DFT (r2SCAN) run on K₂AcScSe₄ [P2/m] finished: density ρ = 4.523 g/cm³, mean nearest-neighbor separation = 2.971 Å, unit-cell edge length a = 7.461 Å, b-axis length = 4.296 Å, c-axis length = 8.018 Å, β (conventional cell) = 107.9 deg
DFT (PBEsol) run on CuSc2O [R3m] finished: average DOS within approximately ±0.2 eV of the Fermi level = 0.788 states/eV per atom, Fermi velocity averaged over the Fermi surface = 2.329 10⁵ m/s, Voigt–Reuss–Hill shear modulus = 45.44 GPa, E_VRH = 120.8 GPa, elastic stiffness coefficient c11 = 179.4 GPa, elastic stiffness coefficient c12 = 86.85 GPa
MACE-MPA-0 (machine-learned potential) run on TiCu₂Ir [Pmm2] finished: formation energy per atom = -0.32 eV atom⁻¹
EV93 run on Rb₂SeCl₄I₂ [I4/mmm] finished: directional harmonic mean hole mass ⟨1/m_h*⟩⁻¹ = 1.956 m_0
PET-OMat-S (machine-learned potential) run on ZrGe₃Si₂N₈ [R-3m] finished: bulk elastic modulus = 216 GPa
DFT-LDA run on SrLa₂Se₂F₄ [I4/mmm], with the lattice vectors of SrLa₂S₂F₄ finished: computed lowest direct bandgap = 1.226 eV
AM05 run on LiAgGa2S4 [I-42m] finished: directional harmonic mean hole mass ⟨1/m_h*⟩⁻¹ = 0.880 m_0
DFT (r2SCAN) run on TaWV2S8 [Pmm2], +1.6% biaxial strain in the (010) plane finished: magnetization M = 0.21 Bohr magnetons per atom